Simulation summary

Crystal	Symmetry	Method	Remark	Result
orthorhombic MoZr3Si2	Fmm2	DFT (PBEsol)	-	density of states within about 0.2 eV of the Fermi level 0.626 states/eV per atom; shear modulus (Hill average) 102.7 GPa; Young's modulus (Hill average) 252.8 GPa; Drude plasma energy (mean over directions) 3.454 eV; resistivity times mean free path, ρλ (mean over directions) 15.54 10⁻¹⁶ Ω m²; Poisson's ratio (Hill average) 0.231
trigonal Mo3TiCN3	P3m1	HSE06 hybrid DFT	doubtful: the average over energy may be far from the value at the Fermi level itself, and can even change the other way	density of states within about 0.2 eV of the Fermi level 0.321 states/eV per atom